At the r²SCAN level, an O atom (bonded to 1 In and 2 Ga; 2.71 Å from the defect) at interstitial H (charge -1; as a hydroxyl; nearest metals Ga at 2.6 Å, Ga at 2.6 Å, Ga at 2.8 Å, Ga at 2.8 Å and In at 3.0 Å) in amorphous In-Ga mixed oxide with a molar In-to-Ga ratio of 1:5 (remark: not checked against measurements; a learned potential made the glass; the structure isn't a minimum in HSE06; metals trap two of the electrons, and in HSE06 such forms are almost never as stable as charge +1; includes a lasting rearrangement of the glass; without the cell's charged background, about 0.2 eV higher per unit of positive charge; with the core hole its sign may differ) shows an O 1s binding energy shift without final-state effects, relative to the O average in the defect-free film of -0.16 eV and a change in the atom's initial-state O 1s binding energy on introducing the defect of 0.30 eV.